DFT results

Crystal, Space group, Method, Result
rock-salt GaTe, Fm-3m, r²SCAN, DOS near EF (about ±0.2 eV) 0.400 states/eV per atom; mean Fermi speed 11.31 10⁵ m/s
CN4Ta3V2, P-6m2, HSEsol+SOC, DOS near EF (about ±0.4 eV) 0.289 states/eV per atom